Calculated properties

Calculations on CuBi3O6 (space group P2/m) with PBEsol yield a shear modulus (Hill average) of 35.57 GPa, a Young's modulus (Hill average) of 94.97 GPa, a Poisson's ratio (Hill average) of 0.335, a longitudinal speed of sound in a polycrystal of 3.969 km/s and a transverse speed of sound in a polycrystal of 1.977 km/s.

Calculations on Al8P5BiAs2 (space group Pm, No. 6) with GFN1-xTB (tight binding) yield a volume of 23.0 Å³/atom.

Calculations on Mg substituting for Sn in AuInSn (space group P42/mmc) (1 in 8) with r2SCAN (remark: doubtful) yield a substitution energy of -0.99 eV.

With r2SCAN, we obtain for a gallium-for-zinc substitution (site 1 of 3) in Hf6CuZn5 (space group C2/m, No. 12) (site fraction 1/10) a substitution energy of -0.64 eV.

With EAM (force field), we obtain for Ag5Cu (space group P4/mmm, No. 123) an elastic constant C44 of 49.90 GPa, a Poisson's ratio (Hill average) of 0.364, a longitudinal speed of sound in a polycrystal of 3.886 km/s, a transverse speed of sound in a polycrystal of 1.796 km/s and an elastic Debye temperature of 237.2 K.

Calculations on NbVAl2 (space group P4/mmm, No. 123) with PBEsol yield a density of states within about 0.4 eV of the Fermi level of 0.670 states/eV per atom.

With HISS, we obtain for a (100) film of CaCo2Si2 (about 10 Å thick, with Pd for the outermost Co) a density of states within about 0.2 eV of the Fermi level of 0.344 states/eV per atom.

Calculations on neutral oxygen in an interstitial position in Ga5AlN3Sb3 (space group Cm, No. 8) (36 atoms/cell) with HSE06 yield a computed widest gap near the Fermi level of 0.535 eV and a computed gap between filled and empty levels of 0.535 eV.

With SevenNet-l3i5 (machine-learned potential), we obtain for a (110)-oriented surface of Zr2Pd2AlSb (space group I-42d, No. 122) (8.8 Å thick layer) a surface energy of 1.29 J/m2.

With HISS, we obtain for a nickel-for-copper substitution in Ba2Cu2SSe2 (space group C2/m, No. 12) (site fraction 1/8) a computed widest gap near the Fermi level of 2.071 eV, a computed gap between filled and empty levels of 2.071 eV, a net spin moment of the cell of 1 μB and a largest spin moment on one atom of 0.943 μB.

With PBEsol, we obtain for a phosphorus-for-arsenic substitution in molybdenum monoarsenide (space group P3m1, No. 156) (site fraction 1/18) a density of states within about 0.4 eV of the Fermi level of 0.467 states/eV per atom.

Calculations on Ta3NbC (space group C2/m, No. 12) with HSE12s yield a computed band gap of 0.00 eV.

With HSE06, we obtain for IrRh2Al4 (space group Cmmm) a bulk modulus of 186 GPa.

With HSE06, we obtain for a neutral scandium-on-yttrium antisite defect (site 2 of 2) in Y3Sc2AlN6 (space group C2/m, No. 12) (36 atoms/cell) a computed widest gap near the Fermi level of 1.256 eV and a computed gap between filled and empty levels of 1.256 eV.

Calculations on Ta substituting for V in ZrV2O7 (space group Pa-3) (1 in 8) with HSE06 yield a computed widest gap near the Fermi level of 4.136 eV and a computed gap between filled and empty levels of 4.136 eV. Experiment gives undoped ZrV2O7 (Pa-3) an optical gap of 2.05 eV (ceramic, 298 K, UV-vis absorption).

Calculations on a gallium-for-tin substitution in Zr6IrSn2 (space group P-62m, No. 189) (site fraction 1/6) with r2SCAN yield a substitution energy of 0.25 eV.

With PET-MAD-S 1.6 (machine-learned potential), we obtain for a neutral gallium-on-lanthanum antisite defect in LaPtGaN (space group P4/nmm, No. 129) (32-atom simulation cell, with respect to the elemental phases) a defect formation energy of 4.29 eV.

Calculations on a gold-for-copper substitution in Ca2Pt3CuGa4 (space group P-4m2, No. 115) (site fraction 1/4) with HSE06 yield a substitution energy of -0.43 eV.

With TM, we obtain for a silver-for-tantalum substitution in A15 Ta3Au (site fraction 1/24) (remark: doubtful: the average over energy may be far from the value at the Fermi level itself, and can even change the other way) a density of states within about 0.4 eV of the Fermi level of 0.972 states/eV per atom.

Calculations on a (100)-oriented surface of PbFCl-type cerium oxychloride (6.0 Å thick layer) with PBEsol+SOC yield a surface energy of 0.82 J/m2.

Calculations on a nanosheet of PdTeO3 (space group P2_1/m, No. 11) (2-layer) with HSE06 yield an ionization energy of 5.50 eV.

With BEEF-vdW, we obtain for a neutral Cr-on-Ni antisite (site 3 of 4) in CrNi9Cu2 (space group P4/mmm) (48-atom cell, from the pure elements) (remark: doubtful: it includes the strain energy of another functional's geometry) a defect formation energy of 0.52 eV.

Calculations on Ba2SrCaSe3S (space group P1, No. 1) with HSE06 yield a hole mass (harmonic mean over directions) of 0.484 m_e.

Calculations on a neutral aluminum vacancy (site 3 of 4) in In2Al2N3As (space group Pm, No. 6) (32 atoms/cell) with r2SCAN yield a mean outward shift of the defect site's first shell of neighbours of 0.115 Å and a largest shift of a host atom of 0.764 Å.